Bi₅In₂O₁₂ (C2/m) was studied in r2SCAN (remark: the magnetic order is undecided), where its total magnetic moment per atom equals 0.05 Bohr magnetons per atom. Within r2SCAN, BeSiBiP (Cc) is found to have a total magnetic moment per atom of 0.00 Bohr magnetons per atom. Within r2SCAN, Sc₅SbTe₅ (Cm) is found to have a total magnetic moment per atom of 0.00 Bohr magnetons per atom. Within r2SCAN, Ca₄GeN₄ (P2₁/c) is found to have a total magnetic moment per atom of 0.00 Bohr magnetons per atom. MnTi2S6 (C2/m) was studied in r2SCAN+rVV10, where its total magnetic moment per atom equals 0.00 Bohr magnetons per atom. ScMn₄Ga₄Al₄ (I4/mmm) was studied in r2SCAN, where its total magnetic moment per atom equals 0.79 Bohr magnetons per atom. ZnSnSbP (Cc) was studied in optB86b-vdW, where its total magnetic moment per atom equals 0.00 Bohr magnetons per atom. Within r2SCAN, Sm₂AlS (Cmcm) (remark: 4f moments left out) is found to have a total magnetic moment per atom of 0.00 Bohr magnetons per atom. palmierite-type Ba₃V₂O₈ was studied in HSE06, where its total magnetic moment per atom equals 0.00 Bohr magnetons per atom. Within r2SCANh, La₂Zr₂O₇ (Fd-3m) is found to have a total magnetic moment per atom of 0.00 Bohr magnetons per atom. Fe7Co (P4/mmm) was studied in r2SCAN+rVV10, where its total magnetic moment per atom equals 2.52 Bohr magnetons per atom. Sc₁₁Nb₃O₂₄ (P1) was studied in HSE06, where its total magnetic moment per atom equals 0.00 Bohr magnetons per atom. TiMoTc₂ (Fm-3m) was studied in r2SCAN, where its total magnetic moment per atom equals 0.00 Bohr magnetons per atom. Ca₂W₃O₈ (Cm) was studied in r2SCAN+rVV10, where its total magnetic moment per atom equals 0.00 Bohr magnetons per atom. La₃SmCr₄O₁₂ (Pm) was studied in r2SCAN+U (remark: 4f moments left out), where its total magnetic moment per atom equals 0.00 Bohr magnetons per atom. Within r2SCAN+U, Sr₂Cu(SeO₃)₃ (P-1) is found to have a total magnetic moment per atom of 0.00 Bohr magnetons per atom. Bi2GeTe4 (R-3m) was studied in vdW-DF3-opt2, where its total magnetic moment per atom equals 0.00 Bohr magnetons per atom. PaPb₃ (Pm-3m) was studied in PBEsol, where its total magnetic moment per atom equals 0.00 Bohr magnetons per atom. MgCdSe₂ (P-4m2) was studied in HSE06, where its total magnetic moment per atom equals 0.00 Bohr magnetons per atom. Fe₈Pt (I4/mmm) was studied in r2SCAN, where its total magnetic moment per atom equals 2.49 Bohr magnetons per atom. Within r2SCAN, Y₂PdGe (Amm2) is found to have a total magnetic moment per atom of 0.00 Bohr magnetons per atom. Y₃CuGeSe₇ (P6₃) was studied in r2SCAN, where its total magnetic moment per atom equals 0.00 Bohr magnetons per atom. CaB₂C₆ (Cmmm) was studied in r2SCAN, where its total magnetic moment per atom equals 0.00 Bohr magnetons per atom. Ti2NbSn (Cmcm) was studied in PBEsol, where its total magnetic moment per atom equals 0.00 Bohr magnetons per atom. Within r2SCAN+U, ZnFeRhO₄ (Imma) is found to have a total magnetic moment per atom of 0.00 Bohr magnetons per atom. Cu₃VTe₃Se (R3m) was studied in r2SCAN, where its total magnetic moment per atom equals 0.00 Bohr magnetons per atom. Pr₂C₂H (P2₁/m) was studied in r2SCAN (remark: 4f moments left out), where its total magnetic moment per atom equals 0.00 Bohr magnetons per atom. Gd₂W₄O₁₅ (P2₁/c) was studied in r2SCAN+U+rVV10 (remark: the magnetic order is undecided), where its total magnetic moment per atom equals 0.00 Bohr magnetons per atom. Within HSE06, orthorhombic Ag₂CrO₄ is found to have a total magnetic moment per atom of 0.00 Bohr magnetons per atom. Within r2SCAN, Ba2AmTiO6 (P4/mmm) is found to have a total magnetic moment per atom of 0.00 Bohr magnetons per atom. Within PBEsol, Cu₃TiTe₄ (P-43m) is found to have a total magnetic moment per atom of 0.00 Bohr magnetons per atom. 1T-NbTe₂ (P-3m1) was studied in vdW-DF-cx, where its total magnetic moment per atom equals 0.00 Bohr magnetons per atom.